Calculated properties

| crystal | symmetry | theory | result |
|---|---|---|---|
| Sr2NiPdGa4 | Amm2 | DFT-r2SCAN | mean Bader charge (Sr) 1.35 e; mean Bader charge (Ni) -0.72 e; mean Bader charge (Pd) -1.06 e; mean Bader charge (Ga) -0.23 e |
| C18H28N2O9 | C2 | r²SCAN+rVV10 | mean Bader charge (C) 0.20 e; mean Bader charge (H) 0.28 e; mean Bader charge (O) -1.00 e; mean Bader charge (N) -1.16 e |